We ran r2SCAN+rVV10 + SOC on Mo-substitutional As in freestanding ML 2H-MoS2 (remark: such values missed their lab check) and found that its (0/+1) level relative to the valence band maximum is 0.01 eV, its (0/+1) level's depth below the conduction band minimum is 1.72 eV, its absolute (+1/0) transition level (vacuum level = 0) is -6.11 eV, its (−1/0) level relative to the valence band maximum is 0.89 eV, its (−1/0) level's depth below the conduction band minimum is 0.84 eV and its absolute (0/-1) transition level (vacuum level = 0) is -5.24 eV.

We ran rev-vdW-DF2 on the reaction Ir(CH2CHCH2)3(g) → Ir(s) + 2 CH2CCH2(g) + 3/2 C2H2(g) + 2 H2(g) (remark: this method missed its lab check, putting depositions too far uphill) and found that its reaction energy (electronic) is 5.41 eV, its free energy change of the reaction at 200 °C, 1 bar of each gas is 1.40 eV, its free energy change of the reaction at 300 °C, 1 bar of each gas is 0.71 eV and its free energy change of the reaction at 400 °C, 1 bar of each gas is 0.01 eV.

When the band of the antisymmetric Hf-O stretch of OH bonded to two Hf (one mode per cell) at the reacting site after the step O-H* + HfI4 → O-HfI3* + HI on hydroxylated monoclinic HfO2(-111), with 2.3 terminal OH and 2.3 bridging OH per nm² (1.3 nm² cell) is calculated with rev-vdW-DF2 (remark: the product may have lower forms), the average bond length for the stretching mode is 2.114 Å.

We ran HSE06 on Ta_Zr-O_i in monoclinic zirconium(IV) oxide (space group P21/c) (charge 0, spin 1/2, about C1 symmetry, nucleus: O with 3 Zr at 2.06 to 2.12 Å, 4.4 Å from the atom with the most spin) (remark: this charge is never the stable one) and found that its net p-electron spin within the atom's projector augmented-wave sphere is 0.014 electrons.

When the reaction of adsorbed Ru(CO)4 with adsorbed O to give adsorbed Ru(CO)3 and adsorbed CO2 on Ru(0001) pre-covered with 5.0 O atoms per nm² (surface cell area 1.59 nm²) is calculated with optB88-vdW//rev-vdW-DF2 (remark: the same calculation in rev-vdW-DF2 missed its lab check on clean surfaces' barriers; a ligand is bound by another atom than usual; the barrier may be too low, as DFT didn't follow the whole path; DFT didn't follow the whole path), the E_a relative to separately adsorbed reactants is 1.66 eV.

When Mo5Si3 grown by thermal ALD on Si-terminated Mo5Si3(110) from Mo((CH3)3CN)2(N(CH3)2)2 and SiH2Cl2 in sequence (doses: 10 Pa for 2 s then 100 Pa for 10 s, with 5 s purges) is calculated with a mean-field microkinetic model on r2SCAN+rVV10//rev-vdW-DF2 (worse than guessing on published processes) (remark: this model missed its lab check; growth from the precursor alone may be false; the model has no sink for the precursor's carbon, so any that stays limits growth; some by-products' volatility is assumed; saturation is unsure, as dense layers rebuild the surface; no growth of Mo5Si3, with solid Si3N4 favoured; that may be false, as this functional puts deposition too far uphill; not yet steady), the net growth per cycle (GPC) of Mo at 300 °C is 0.00 atoms/nm² and the net growth per cycle (GPC) of Si at 300 °C is 0.0075 atoms/nm².

We ran PW6B95-D3(BJ)//ωB97X-D3(BJ) on the gas-phase ligand exchange TaH(CH3)3Cl + SiH4 → TaH2(CH3)3 + SiH3Cl (remark: not checked against measurements) and found that its 298 K reaction enthalpy is 94.3 kJ/mol.

We ran HSE06 on r2SCAN geometries on an In atom (bonded to 6 O; 3.40 Å from the defect) at an O vacancy with one H 4.4 Å away (charge +1; as H on metal; the missing O was bonded to 2 Ga and 1 Zn; the metals nearest to the vacant site are Ga at 1.8 Å, Ga at 2.0 Å, Zn at 2.7 Å, Zn at 2.9 Å and Zn at 3.2 Å) in amorphous InGaZnO4 (cooled at 3 K/ps) (remark: such values missed their lab check, which had only other elements; a learned potential made the glass) and found that its ¹¹⁵In nuclear quadrupole coupling constant (C_Q) is -143 MHz.